DFT results

Formula	Symmetry	Theory	Formation energy [eV per atom]
In8NAs4Sb3	R3m	DFT (PBEsol)	0.00